Simulation summary

## SiGeO4 (Cmmm, orthorhombic), Ga-on-Ge substitution, biaxial ε_∥ = -2.25% on (001) ≡ {001}_tet, 25% Ga
AM05 results
calculated widest gap near the Fermi level: 3.278 eV
calculated gap between filled and empty levels: 0.000 eV

## Mg2Cs2Br2ClI3 (Pm, monoclinic)
MACE-MPA-0 (machine-learned potential) results
energy of formation: -1.66 eV/atom